First-principles data

According to rev-vdW-DF2, EtNH2 adsorbed on Ru(0001), with a quarter layer of O in hcp hollows (2×2) (coverage 0.99 per nm², intact) has a shortest bond from adsorbate N to surface Ru of 2.21 angstrom.